| compound | system | theory | H-F bond distance (bond that forms during the reaction) [Å] | MBO of the H–F bond that forms in the reaction |
|---|---|---|---|---|
| pre-reaction complex of the gas-phase protolysis Nb(OH)F4 + H2O → Nb(OH)2F3 + HF | singlet | ωB97X-D3(BJ) | 2.50 | 0.00 |